2H-TaS2 (+3% uniaxial strain along [11-20], other dimensions held) was studied in r2SCAN+D3(BJ), where its lowest q = 0 optical phonon frequency ν_opt (minus sign if imaginary) equals 23.81 cm⁻¹.